Simulation summary

| Crystal | Symmetry | Case | Functional | Remark | Result |
|---|---|---|---|---|---|
| Tl3Pd2 | #164 | - | RPA@r2SCAN | - | energy of formation -0.18 eV/atom |
| tetragonal SrC2 | - | ε_biax = +2.4% in the (110) plane, all other strains zero | SevenNet-l3i5 (machine-learned potential) | - | energy relative to the unstrained cell 9.590 meV/atom; mean in-plane stress, positive in tension 3.081 GPa |
| HgAu2GeS2Te2 | #42 | - | r2SCAN+rVV10 | doubtful: it includes the strain energy of another functional's geometry | energy of formation -0.07 eV/atom |
| SnAuW4C2 | #187 | - | PET-OMAD-S (machine-learned potential) | - | lowest optical phonon at the zone centre (negative if imaginary) 34.91 cm⁻¹ |
| Ga3InSb2As2 | #160 | - | DFT-r2SCAN | - | lowest optical phonon at the zone centre (negative if imaginary) 37.41 cm⁻¹; mean lattice thermal conductivity at 300 K 16.06 W/(m K); lattice thermal conductivity across the c axis at 300 K 17.43 W/(m K); mean lattice thermal conductivity at 300 K with a single isotope of each element 16.28 W/(m K) |
| W4Si3Ge5 | #44 | at a pressure of 5 GPa | HISS+SOC | - | density of states within about 0.4 eV of the Fermi level 0.089 states/eV per atom |
| La2CdCuSi2 | P-6m2 | - | MACE-MPA-0 (machine-learned potential) | - | elastic constant C44 42.71 GPa; Poisson's ratio (Hill average) 0.245; longitudinal speed of sound in a polycrystal 4.449 km/s; transverse speed of sound in a polycrystal 2.586 km/s; elastic Debye temperature 298.6 K |
| Ta3TiSi2 | #42 | - | r2SCAN+SOC | - | volume 15.8 Å³/atom |
| TiCsFrCl6 | #216 | - | DFT-PBEsol | - | lowest optical phonon at the zone centre (negative if imaginary) 43.32 cm⁻¹; mean electronic relative permittivity 3.302; long-wavelength refractive index (mean over directions) 1.817; birefringence (extraordinary less ordinary index) 0.000 |
| wurtzite BP | P63mc | +1.6% uniaxial strain along [11-20], other dimensions held | DFT-PBEsol | - | lowest optical phonon at the zone centre (negative if imaginary) 208.3 cm⁻¹ |
| ZnMg4Se5 | #160 | at a pressure of 3 GPa | HISS | - | calculated band gap 3.69 eV |
| HgNa2Te2 | #139 | - | evGW0@r2SCAN | - | onset of strong absorption (10 per μm) 4.246 eV; reflectance at 589 nm 14.10 %; refractive index at 589 nm 2.203; extinction coefficient at 589 nm 0.000; refractive index at 193 nm 1.849; extinction coefficient at 193 nm 1.301 |